| formula | space group | case | theory | remark | apparent carrier density from the size of the mean Hall coefficient at 295 K [×10²² cm⁻³] | Hall mobility at 295 K per nm of mean free path [cm²/(V s)] |
|---|---|---|---|---|---|---|
| cubic Mg4Rh7As6 | Im-3m, no. 229 | r2SCAN structure | LAK + Boltzmann transport with a constant mean free path | the same calculation in r2SCAN missed its lab check | 1.35 | 1.63 |
| trigonal YGaI | P-3m1, no. 164 | r2SCAN structure | LAK + Boltzmann transport with a constant mean free path | the same calculation in r2SCAN missed its lab check; without dispersion, so weakly bound layers or chains may lie too far apart; so anisotropic that a polycrystal's value can lie far from the mean | 0.491 | 1.19 |
| LiCaPb | P-6m2 | r2SCAN structure | PBEsol + Boltzmann transport with a constant mean free path | the same calculation in r2SCAN missed its lab check | 0.419 | 4.24 |
| trigonal Cu3P | P-3m1, no. 164 | r2SCAN structure | r2SCAN + Boltzmann transport with a constant mean free path | this method missed its lab check; the lattice has imaginary phonons at 295 K in one or more functionals | 3.86 | 1.18 |
| tetragonal LaOs2Si2 | I4/mmm, no. 139 | r2SCAN structure | HSE06 + Boltzmann transport with a constant mean free path | the same calculation in r2SCAN missed its lab check; so anisotropic that a polycrystal's value can lie far from the mean | 2.57 | 1.45 |
| tetragonal BaCu6As2 | P4/mmm, no. 123 | r2SCAN structure | PBEsol + Boltzmann transport with a constant mean free path | the same calculation in r2SCAN missed its lab check | 2.25 | 1.75 |
| hexagonal HfOsGe | P-62m, no. 189 | r2SCAN structure | PBEsol + Boltzmann transport with a constant mean free path | the same calculation in r2SCAN missed its lab check; so anisotropic that a polycrystal's value can lie far from the mean | 0.772 | 5.09 |
| hexagonal BaAu2 | P6/mmm, no. 191 | r2SCAN structure | HSE06 + Boltzmann transport with a constant mean free path | the same calculation in r2SCAN missed its lab check | 0.872 | 3.02 |
| full-Heusler LiRhGa2 | - | r2SCAN structure | HSE06 + Boltzmann transport with a constant mean free path | the same calculation in r2SCAN missed its lab check | 9.83 | 0.773 |
| cubic HfSn | P213, no. 198 | r2SCAN structure | PBEsol + Boltzmann transport with a constant mean free path | the same calculation in r2SCAN missed its lab check; the lattice has imaginary phonons at 295 K in one or more functionals | 2.89 | 1.38 |
| tetragonal NaAlGe | P4/nmm, no. 129 | r2SCAN structure | HSE06 + Boltzmann transport with a constant mean free path | the same calculation in r2SCAN missed its lab check; so anisotropic that a polycrystal's value can lie far from the mean | 0.0290 | 19.4 |
| Mg2Au | Pnma | r2SCAN structure, axes b < a < c | PBEsol + Boltzmann transport with a constant mean free path | the same calculation in r2SCAN missed its lab check | 14.6 | 0.400 |
| orthorhombic HfNiSi | Pnma, no. 62 | r2SCAN structure, axes b < a < c | HSE06 + Boltzmann transport with a constant mean free path | the same calculation in r2SCAN missed its lab check; its Fermi surface is small, so slight doping could change this greatly | 0.131 | 3.14 |
| tetragonal LaCoGe3 | I4mm, no. 107 | r2SCAN structure | HSE06 + Boltzmann transport with a constant mean free path | the same calculation in r2SCAN missed its lab check | 14.7 | 0.205 |
| hexagonal Zr5Pb3Sn | P63/mcm, no. 193 | r2SCAN structure | LAK + Boltzmann transport with a constant mean free path | the same calculation in r2SCAN missed its lab check; so anisotropic that a polycrystal's value can lie far from the mean | 2.78 | 0.963 |
| tetragonal Hf2PdSb3 | P-4m2, no. 115 | r2SCAN structure | PBEsol + Boltzmann transport with a constant mean free path | the same calculation in r2SCAN missed its lab check; so anisotropic that a polycrystal's value can lie far from the mean | 1.20 | 2.68 |